DFT results

The (010) surface plane of KHO (space group P2₁/c) (9.8 Å thick) was studied in HSEsol, where its electron affinity equals 0.74 eV.

The (100) surface of ScGeTaO6 (space group P42nm) (7.0 Å film) was studied in DFT-HSE06, where its ionization energy equals 8.72 eV.

The (101̄0) surface plane of SrNiCu₂ (space group R3̄m) (4.7 Å thick) was studied in DFT-r2SCAN, where its work function equals 3.13 eV.

Within PET-OMat-S (machine-learned potential), substitutional tin on the bismuth site in RbKAuBi (space group Ama2) (1-in-8 replacement) is found to have a substitution energy of 0.54 eV.

Within DFT-HSE06, substitutional boron on the silicon site in modified spinel magnesium orthosilicate (1-in-4 replacement) is found to have a substitution energy of 4.81 eV.

SnZnSe₂ (space group P6₃mc) was studied in r2SCAN-L, where its mean electron mass equals 0.42 m_e.

Substitutional zinc on the gallium site (site 2 of 2) in In₃Ga₂Al₃N₈ (space group Cmm2) (1-in-4 replacement) was studied in SCAN0, where its calculated widest gap near the Fermi level equals 1.335 eV, its calculated gap between filled and empty levels equals 0.000 eV, its net spin moment of the cell equals 1 μB and its largest spin moment on one atom equals 0.221 μB.

Te substituting for Cl in PdSe6Cl2 (space group P21/c) (12.5% Te) was studied in DFT-r2SCAN, where its calculated widest gap near the Fermi level equals 0.578 eV and its calculated gap between filled and empty levels equals 0.319 eV.